Computed values

The (111) surface of ThB12 [Fm-3m] was studied in DFT (r2SCAN), where its surface energy σ equals 2.83 J/m^2.

Within r2SCAN+rVV10, the (301) face of K₂ZnGeTe₄ [I4̄2m, no. 121] is found to have a surface energy σ of 0.40 J/m^2.

Within DFT (r2SCAN), the (001) surface of Ti3SiC [Cmcm] is found to have a surface energy σ of 2.46 J/m^2.

The (110) face of Fe3C-type Pt₃Si was studied in DFT-PBEsol, where its surface energy σ equals 1.78 J/m^2.